{"compound": "KPTc", "space_group": "P4/nmm", "method": "r²SCAN+rVV10", "3p orbital population per K atom (occupied states)": 6.0, "mean energy of the filled potassium 3p states measured from the Fermi level [eV]": -15.28, "4d orbital population per Tc atom (occupied states)": 6.3, "mean energy of the filled technetium 4d states measured from the Fermi level [eV]": -2.51, "3p orbital population per P atom (occupied states)": 3.8, "mean energy of the filled phosphorus 3p states measured from the Fermi level [eV]": -3.78}
{"compound": "Na3AgS2", "space_group": "Ibam", "method": "r2SCAN meta-GGA", "compression modulus [GPa]": 32}
{"compound": "Br2GeTbY", "space_group": "P3m1", "method": "r²SCAN+rVV10", "effective mass of electrons [m₀]": 0.31}
{"compound": "HgO8PuV2", "space_group": "C2/m", "method": "r²SCAN+U", "magnetisation μ_0M [T]": 0.23}